compound, method, remark, ΔE_tot w.r.t. the bulk P21/c phase [meV per cation]
bulk non-polar orthorhombic (Pbcn) HfO2, one-shot HSE06 on r²SCAN+rVV10 orbitals and geometries, not checked against measurements, 65.4
bulk cubic (Fm-3m) ZrO2, PBEsol on r²SCAN+rVV10 geometries, not checked against measurements, 143.3
bulk antipolar orthorhombic (Pbca) Hf0.5Zr0.5O2, r²SCAN on r²SCAN+rVV10 geometries, not checked against measurements, 40.9